When NiRu3 (space group No. 187) is calculated with DFT (PBE), the E_form is 0.1 eV/atom.
When Ga2Eu5B8 (space group No. 127) is calculated with PBE+U, the E_form is -0.3 eV/atom.
When Ge2Si3C3Sn2 (space group No. 160) is calculated with r2SCAN meta-GGA (remark: doubtful: it includes the strain energy of another functional's geometry), the E_form is 0.4 eV/atom.
We ran DFT-LDA on Cd2Zn3S3Se2 (space group R3m) and found that its E_form is -0.7 eV/atom.